Calculated properties

According to LAK on r2SCAN geometries, an In atom (bonded to 5 O at 2.04 to 2.41 Å) in a-In-Zn-O (cation ratio In:Zn = 5:1) (defect-free quenched configuration #7) (remark: such values missed their lab check, which had only other elements; a learned potential made the glass) has a ¹¹⁵In nuclear quadrupole coupling constant (C_Q) of 151 MHz.
At the rev-vdW-DF2 level, substitutional Rh at a site 4.4 Å below the Ru(10-11) surface (remark: this method missed its lab check on pure metals) shows an E_f(Rh_Ru) with respect to solid Rh and Ru of -0.02 eV.
According to HSE06, an As vacancy near the heterointerface of In0.5Ga0.5As grown pseudomorphically on InP(001) (3.7 Å from interface 1 on the In0.5Ga0.5As side, at a site with 2 Ga and 2 In nearest neighbours) (remark: one site in one model; one charge is only metastable; the defect moves or rebonds away from this site; not converged with the cell's size; this method missed its lab check; includes rebonding) has a defect transition level above the valence band of In0.5Ga0.5As for charge -2 → -3, without lattice relaxation after the transition of 1.21 eV, a structural relaxation energy after vertical charging, q = -2 to q = -3 of 0.27 eV, a defect transition level above the valence band of In0.5Ga0.5As for charge -3 → -2, without lattice relaxation after the transition of 0.71 eV, a structural relaxation energy after vertical charging, q = -3 to q = -2 of 0.23 eV and a mass-weighted displacement ΔQ between charge states -2 and -3 of 5.8 amu^½ Å.
According to r2SCAN+rVV10, Sb2Te3 in #166 (tetradymite structure, uniaxial tensile stress along [2-1-10]) (remark: past the first instability in r2SCAN+rVV10) has a deformation energy ΔE at 7.5% strain in tension of 28.1 meV per atom, a deformation energy ΔE at 10% strain in tension of 47.3 meV per atom, a deformation energy ΔE at 12.5% strain in tension of 69.1 meV per atom, a deformation energy ΔE at 13.8% strain in tension of 80.5 meV per atom, a deformation energy ΔE at 15% strain in tension of 91.9 meV per atom and a deformation energy ΔE at 17.5% strain in tension of 115.5 meV per atom.
At the r²SCAN level, a single interstitial La atom in a-GeO2 (charge +2 e, most stable site in each amorphous cell, cell-averaged) (remark: this method missed its lab check; a learned potential made the glass; an electronic state is unsure) shows a NN distance around La of 2.09 Å.
According to r2SCAN+rVV10, Nb_5 cluster on hydroxylated α-Al2O3(0001) with 15.3 bridging OH groups per nm² (minimum-energy piled-up or vertical arrangement) has a r_min(Nb-Nb) within the cluster of 2.29 Å, a closest contact with a surface O atom of 2.27 Å, a Bader net charge on the supported cluster (positive = electron-deficient) of 0.36 e, a Hirshfeld-partitioned net spin moment on the supported cluster of 1.0 μ_B and an adhesion energy relative to the free cluster frozen in its supported geometry (positive = bound) of 3.37 eV.
At the r²SCAN level, a C vacancy near the interface of SiO2 on 4H-SiC(11-20) (2.3 Å into the 4H-SiC from interface 1, at a site bonded to 4 Si) (remark: one site in one model; shallow levels aren't counted; the carrier is trapped on other atoms nearby; involves a charge that breaks a bond of the interface's own) shows a q(E_F = E_VBM), 4H-SiC of 1 e and a q at E_F = E_CBM (4H-SiC) of -1 e.
According to rev-vdW-DF2, the reaction Ni(CH2CHCH2)(Cp)* → Ni(CH2CHCH2)* + (Cp)* on Si-terminated NiSi2(111) precovered with 15.6 Ni per nm² (1.15 nm² cell) (remark: this method missed its lab check on clean surfaces' barriers; close to its periodic image, so may depend on the cell's size) has a forward activation barrier from the adsorbed reactant of 0.16 eV and an apparent activation energy relative to the gas-phase reactant of -2.31 eV.